Calculated properties

Compound; Space group; Case; experiment; Method; Remark; Surface energy per unit area [J/m2]
Hg2BeTe3; Cc; (22-1) surface; -; r²SCAN+rVV10; -; 0.40
B2GeV5(105) surface; I4/mcm; -; -; r²SCAN+rVV10; -; 3.42
Al2Ge2Y(10-12) surface; P-3m1; -; -; DFT (r2SCAN); -; 0.72
ordered AlSb0.125P0.875(210) surface; F-43m; -; -; DFT (r2SCAN); may be polar; 1.28
Co8NbZr3(10-14) surface; R3m; -; -; DFT (r2SCAN); -; 2.42
Th5As4Se; Immm; (105) surface; -; DFT (r2SCAN); -; 0.85
Al4Co2Mn(01-12) surface; R-3m; -; -; DFT (r2SCAN); -; 2.03
BaMg2N4U(010) surface; Fmm2; -; -; DFT (r2SCAN); -; 0.72
Al2As4MgSn(102) surface; I-42m; -; -; r²SCAN+rVV10; -; 0.86
Ni2PdSe2; I4/mmm; (100) surface; -; DFT (r2SCAN); -; 0.80
Ru2ScTa(110) surface; Fm-3m; -; -; DFT (PBEsol); -; 2.59
Al2Cu3Pd4(12-33) surface; P-3m1; -; -; DFT (r2SCAN); -; 1.77
AgBaGa6(102) surface; P4/mmm; -; -; DFT (r2SCAN); -; 0.84
YGe3; Cmcm; (111) surface; -; DFT (PBEsol); -; 1.09
Cr2Se3(2-1-11) surface; P-31c; -; -; DFT (r2SCAN); -; 0.75
Al2(CN2)3; R-3c; (01-12) surface; -; r²SCAN+rVV10; -; 0.69
Ba2SmSbO6; Fm-3m; (100) surface; -; r²SCAN+rVV10; -; 1.30
Ba2La2O5; Cmce; (100) surface; -; DFT (r2SCAN); -; 0.68
Ag6Fe2Pb3S12Zn(105) surface; I-4; -; -; DFT (r2SCAN); -; 0.36
CsCl-type CaO(221) surface; -; -; CaO (Fm-3m): mean surface energy = 1.3 J/m²; DFT (r2SCAN); -; 0.31
CaGa2S4(011) surface; Cccm; -; -; r²SCAN+rVV10; -; 0.38
GeScTe4(041) surface; Cmc21; -; -; r²SCAN+rVV10; -; 0.23
BiCaO6SrY(110) surface; P-1; -; -; DFT (r2SCAN); -; 1.18
La4Cu; I4/m; (110) surface; -; DFT (PBEsol); -; 0.87